Relaxed structures from a DFT study of cleavage through a sheet of interstitial C in the (100) plane of TiN (Fm-3m); 2.79 C per nm² or 1 per 4 primitive cells of the plane, neutral cell, cut between atomic planes 2.12 Å apart, with Ti and N outermost on both sides

They can include metastable forms, forms that only their symmetry keeps from distorting, and reference structures, such as a clean host or a free molecule. Many lattices were held, and may come from another functional. Learned potentials proposed many of the starting structures, and made any amorphous part.

A slab (1 C, 24 N and 24 Ti atoms), relaxed in r2SCAN with the first 16 atoms held:
49
Lattice="5.9841 0 0 0 5.9841 0 0 0 23.1" pbc="T T F"
Ti 0 0 10.481
Ti 2.992 0 10.481
N 1.496 1.496 10.481
N 4.488 1.496 10.481
Ti 0 2.992 10.481
Ti 2.992 2.992 10.481
N 1.496 4.488 10.481
N 4.488 4.488 10.481
N 0 0 12.597
N 2.992 0 12.597
Ti 1.496 1.496 12.597
Ti 4.488 1.496 12.597
N 0 2.992 12.597
N 2.992 2.992 12.597
Ti 1.496 4.488 12.597
Ti 4.488 4.488 12.597
N 1.496 1.496 6.205
N 4.489 1.496 6.205
N 1.496 4.489 6.204
N 4.489 4.489 6.205
Ti 0 0 6.365
Ti 2.992 0 6.367
Ti 0 2.992 6.367
Ti 2.992 2.992 6.366
N 0 0 8.346
N 2.992 2.992 8.349
N 2.992 0 8.364
Ti 1.497 1.497 8.377
Ti 4.488 1.497 8.377
N 0 2.992 8.364
Ti 1.497 4.488 8.377
Ti 4.488 4.488 8.377
Ti 2.992 2.992 14.647
Ti 0 0 14.744
Ti 2.992 0 14.698
Ti 0 2.992 14.698
N 1.502 1.502 14.751
N 4.483 1.501 14.751
N 1.502 4.483 14.751
N 4.483 4.483 14.751
N 0 0 16.643
N 2.992 0 16.842
Ti 1.518 1.519 16.795
Ti 4.467 1.518 16.797
N 0 2.993 16.842
Ti 1.519 4.465 16.794
Ti 4.465 4.466 16.795
N 2.992 2.992 16.908
C 5.979 0.006 17.968

A slab (1 C, 24 N and 24 Ti atoms), relaxed in r2SCAN with the first 16 atoms held:
49
Lattice="5.9841 0 0 0 5.9841 0 0 0 23.1" pbc="T T F"
Ti 0.001 0 10.481
Ti 2.993 0 10.481
N 1.497 1.496 10.481
N 4.489 1.496 10.481
Ti 0.001 2.992 10.481
Ti 2.993 2.992 10.481
N 1.497 4.488 10.481
N 4.489 4.488 10.481
N 0.001 0 12.597
N 2.993 0 12.597
Ti 1.497 1.496 12.597
Ti 4.489 1.496 12.597
N 0.001 2.992 12.597
N 2.993 2.992 12.597
Ti 1.497 4.488 12.597
Ti 4.489 4.488 12.597
N 1.497 1.498 6.206
N 4.488 1.498 6.206
N 1.498 4.488 6.203
N 4.488 4.488 6.203
Ti 2.993 0 6.368
Ti 0.001 2.992 6.367
Ti 2.993 2.995 6.373
Ti 0.001 5.983 6.372
N 0.001 0 8.36
N 2.993 0 8.355
Ti 1.495 1.493 8.379
Ti 4.491 1.493 8.379
N 0.001 2.992 8.359
N 2.993 2.992 8.36
Ti 1.494 4.491 8.378
Ti 4.491 4.491 8.378
Ti 0.001 0.003 14.688
Ti 2.993 0.035 14.692
N 1.489 1.494 14.732
N 4.496 1.494 14.732
Ti 0.001 2.961 14.679
Ti 2.993 2.967 14.722
N 1.499 4.486 14.711
N 4.486 4.486 14.711
Ti 1.475 4.536 16.679
Ti 4.511 4.536 16.679
N 2.993 5.918 16.747
Ti 1.497 1.499 16.816
Ti 4.489 1.499 16.816
N 0.001 0.031 16.884
N 0.001 3.011 16.854
C 2.993 3.082 17.057
N 2.993 2.154 18.03

A periodic cell of the crystal with a sheet of the guest (1 C, 24 N and 24 Ti atoms), relaxed in r2SCAN:
49
Lattice="5.9841 0 0 0 5.9841 0 0 0 13.0735" pbc="T T T"
Ti 2.966 0.005 1.175
Ti 5.957 0.004 1.167
N 1.442 1.472 1.191
N 4.488 1.473 1.192
Ti 5.957 2.992 1.175
N 1.444 4.516 1.188
N 4.486 4.516 1.189
Ti 2.964 2.998 1.358
N 2.965 0.003 3.31
N 5.956 0.003 3.311
Ti 1.457 1.488 3.332
Ti 4.471 1.488 3.333
N 5.957 2.995 3.31
Ti 1.458 4.502 3.329
Ti 4.471 4.502 3.33
N 2.964 2.994 3.39
Ti 2.965 0.003 5.432
Ti 5.956 2.995 5.432
N 1.463 4.496 5.449
Ti 5.957 0.003 5.46
N 1.463 1.494 5.452
N 4.465 1.495 5.453
Ti 2.964 2.995 5.462
N 4.465 4.496 5.45
N 2.964 2.996 7.491
N 2.964 0.002 7.586
N 5.957 0.003 7.601
Ti 1.459 1.49 7.576
Ti 4.47 1.49 7.578
N 5.957 2.996 7.586
Ti 1.458 4.502 7.572
Ti 4.471 4.501 7.573
Ti 2.965 2.988 9.477
Ti 5.958 0.005 9.716
N 1.45 1.479 9.729
N 4.479 1.48 9.731
N 1.446 4.514 9.719
N 4.484 4.513 9.722
Ti 2.965 0.002 9.766
Ti 5.956 2.998 9.767
N 2.954 3.034 11.319
N 2.965 0.001 11.993
N 5.958 0.002 12.029
Ti 1.472 1.502 11.998
Ti 4.46 1.5 11.991
N 5.958 2.996 11.993
Ti 1.475 4.485 12.025
Ti 4.457 4.486 12.018
C 2.972 2.973 12.583
